{"formula": "Ni4Al", "sg": "P4/mmm", "xc": "r2SCAN meta-GGA", "shear modulus [GPa]": 102, "Young's modulus [GPa]": 263}
{"formula": "Cu7GaAl4", "sg": "P-1, no. 2", "xc": "r2SCAN meta-GGA", "shear modulus [GPa]": 70, "Young's modulus [GPa]": 179}
{"formula": "Ca3InP3", "sg": "Pnma, no. 62", "xc": "r2SCAN+rVV10", "shear modulus [GPa]": 35, "Young's modulus [GPa]": 86}
{"formula": "β-thorium orthosilicate", "xc": "r2SCAN meta-GGA", "shear modulus [GPa]": 72, "Young's modulus [GPa]": 187}
{"formula": "Na4(AsO4)(OH)", "sg": "Pnma, no. 62", "xc": "r2SCAN+rVV10", "shear modulus [GPa]": 31, "Young's modulus [GPa]": 78}
{"formula": "YbCu4Ga8", "sg": "I4/mmm, no. 139", "xc": "r2SCAN meta-GGA", "shear modulus [GPa]": 39, "Young's modulus [GPa]": 103}
{"formula": "TiNiAs2", "sg": "P-3m1, no. 164", "xc": "r2SCAN meta-GGA", "shear modulus [GPa]": 72, "Young's modulus [GPa]": 184}
{"formula": "CdHf4N3", "sg": "P63/mmc", "xc": "r2SCAN meta-GGA", "shear modulus [GPa]": 100, "Young's modulus [GPa]": 255}
{"formula": "Ca9Ge3O2", "sg": "P-3m1, no. 164", "xc": "r2SCAN meta-GGA", "shear modulus [GPa]": 45, "Young's modulus [GPa]": 105}
{"formula": "2H-tantalum(IV) sulfide", "sg": "P63/mmc, no. 194", "xc": "r2SCAN+rVV10", "shear modulus [GPa]": 33, "Young's modulus [GPa]": 83}
{"formula": "Li3Cu6Al", "sg": "P21/m, no. 11", "xc": "DFT (PBEsol)", "shear modulus [GPa]": 37, "Young's modulus [GPa]": 97}
{"formula": "copper oxyselenite-II", "xc": "r2SCAN meta-GGA", "shear modulus [GPa]": 30, "Young's modulus [GPa]": 76}